Computed values

At the DD-RSH-CAM level, tantalum on the hafnium site (Ta_Hf) in hafnon (HfSiO4) (remark: spin-orbit coupling matters here, and is left out; less sure for a partly filled d or f shell; this method missed its lab check) shows a (+1/0) thermodynamic transition level above the valence band edge of 5.62 eV, a (+1/0) thermodynamic transition level below the conduction band edge of 3.24 eV, a (0/-1) thermodynamic transition level above the valence band edge of 7.36 eV and a (0/-1) thermodynamic transition level below the conduction band edge of 1.50 eV.